ZrWC2 (Pmm2) by DFT-r2SCAN -> ρ 10.44 g cm⁻³, average nearest-neighbor distance 2.223 Å, lattice parameter a 2.870 Å, b 3.072 Å, unit-cell edge length c 5.394 Å, mean bond length between the Zr site and its 6 nearest neighbours 2.373 Å
rhombohedral AlGaGd₂O₆ (R3̄, no. 148) by DFT-PBE -> largest single-site spin moment (m_max) 6.798 μ_B